First-principles data

Calculations on Ag$_2$CuNiF$_6$ (P2$_1$/c, no. 14) with r²SCAN+U shifted to the HSE06 gap yield a direct absorption edge (α = 1 μm⁻¹) of 3.89 eV, a calculated absorption threshold measured from the band-gap energy of 0.14 eV, a direct absorption edge (α = 10 μm⁻¹) of 4.63 eV, a direct-transition absorption coefficient α(589 nm) of 0.00 per μm and an ideal solar conversion efficiency of a 0.5 micron thick PV cell without phonon-assisted absorption of 0.1 %. Calculations on MgMoRu$_2$ (Fm-3m, no. 225) with r²SCAN yield an incompressibility of 229 GPa. Calculations on Sr2BiMgO6 (P21/c) with r²SCAN yield a strontium electric field gradient (V$_{zz}$) of -4.09 ×10²¹ V/m², a strontium electric field gradient (EFG) asymmetry parameter of 0.45, an unsigned quadrupole coupling constant (QCC) of Sr of 30.2 MHz, a highest zero-field quadrupole resonance frequency of the Sr nuclei of 4.95 MHz, a bismuth electric field gradient (V$_{zz}$) of 2.78 ×10²¹ V/m² and a bismuth electric field gradient (EFG) asymmetry parameter of 0.19. Calculations on C$_5$H$_3$Ag$_2$N$_3$O$_5$ (P2$_1$/c, no. 14) with r²SCAN+rVV10 yield a calculated minimum direct band gap of 1.78 eV. With r²SCAN+rVV10, we obtain for CoRhSe$_4$ (P2/m, no. 10) a product of resistivity and electron mean free path along the least favourable axis of 20.3 ×10⁻¹⁶ Ω m². With r²SCAN+rVV10 shifted to the HSE06 gap, we obtain for K$_3$La$_2$SmTe$_6$ (C2/m, no. 12) a RI (long-wavelength limit) of 2.46, an electronic part of the relative permittivity (ε$_{el}$) of 6.06, a refractive index at a wavelength of 589 nm of 2.76, a long-wavelength birefringence of 0.164, a birefringence (λ = 589 nm) of 0.283 and a direct absorption edge (α = 1 μm⁻¹) of 2.73 eV. Calculations on Sc$_3$Mn$_2$Co$_7$ (R-3m, no. 166) with r²SCAN yield a mean atoms-in-molecules (AIM) charge on Sc of 1.52 e, a mean atoms-in-molecules (AIM) charge on Mn of 0.05 e and a mean atoms-in-molecules (AIM) charge on Co of -0.67 e. Calculations on K$_2$UTiSe$_4$ (P2/m, no. 10) with r²SCAN+rVV10 shifted to the HSE06 gap yield a n(589 nm) at 4° from the a axis of 0.99, a refractive index n along [010] at λ = 589 nm of 1.87 and an index of refraction at 589 nm almost perpendicular to the ab-plane of 2.45. With r²SCAN, we obtain for LaHfAuAs$_3$ (P2$_1$/m, no. 11) a volume per atom of 23.0 Å^3/atom. Calculations on TbOAt (P4/nmm) with r²SCAN+rVV10 yield a heat of formation of -2.94 eV/atom. Calculations on SrCu$_4$P$_2$ (R-3m, no. 166) with r²SCAN yield a shortest Cu–P distance of 2.33 angstrom and a shortest Sr–P distance of 3.11 angstrom. Calculations on NbRu$_3$P$_2$ (Pmc2$_1$, no. 26) with r²SCAN yield a heat of formation of -0.69 eV/atom. With r²SCAN+U, we obtain for Na3Ni2ScO6 (C2/m) a magnetic moment of 0.00 Bohr magnetons per atom. With r²SCAN+rVV10, we obtain for SrPb$_4$Se$_5$ (Immm, no. 71) a m$_e$*[100] of 0.25 m0, an electron mass parallel to the b-axis of 0.27 m0 and an electron effective mass along c of 1.1 m0. With r²SCAN, we obtain for ScNiRhAu (Pmmm, no. 47) an absorption cross section per unit volume of a small sphere in water from 400 to 700 nm of 9.1 μm²/μm³ and an absorption cross section per unit volume of a small sphere in water from 700 to 1350 nm of 3.4 μm²/μm³. Calculations on BaPbPdF$_6$ (Aea2, no. 41) with r²SCAN yield a barium electric field gradient (V$_{zz}$) of -1.64 ×10²¹ V/m², a barium electric field gradient (EFG) asymmetry parameter of 0.44, an unsigned quadrupole coupling constant (QCC) of Ba of 9.36 MHz, a highest zero-field quadrupole resonance frequency of the Ba nuclei of 4.83 MHz, a lead electric field gradient (V$_{zz}$) of 6.30 ×10²¹ V/m² and a lead electric field gradient (EFG) asymmetry parameter of 0.78. Calculations on HfMnAs (P21/m) with r²SCAN yield a 4p-projected electron count per As site in the occupied bands of 3.8 and an As 4p-band center vs. E$_F$ (occupied states) of -4.99 eV. Calculations on Zr$_3$TiS$_8$ (R-3m, no. 166) with r²SCAN+rVV10 yield a heat of formation of -1.70 eV/atom. Calculations on La5Ag4In (P4/mmm) with r²SCAN yield an electronic DOS at the Fermi energy of 0.73 per eV per atom. Calculations on MgPd5Au6 (Cmmm) with r²SCAN yield a reflectivity at 450 nm of 51 %, a reflectivity at 550 nm of 55 %, a reflectivity at 633 nm of 60 % and a reflectivity at 650 nm of 61 %. With r²SCAN, we obtain for Cr$_5$B$_2$P (I4/mcm, no. 140) an ε$_2$ at 3 eV excluding the intraband (Drude) term of 17 and an ε$_2$ at 5 eV excluding the intraband (Drude) term of 11. Calculations on LiHoW$_2$O$_8$ (P2/c, no. 13) with r²SCAN yield a mean Li Bader volume of 3.4 Å³, a mean Ho Bader volume of 12.9 Å³, a mean W Bader volume of 9.0 Å³ and a mean O Bader volume of 13.7 Å³. With r²SCAN, we obtain for PdVS$_2$ (R-3m, no. 166) an ε$_2$ at 3 eV excluding the intraband (Drude) term of 8.2 and an ε$_2$ at 5 eV excluding the intraband (Drude) term of 7.2. With r²SCAN, we obtain for Cs$_2$Li$_2$CdF$_6$ (C2/m, no. 12) a volume per atom of 17.3 Å^3/atom.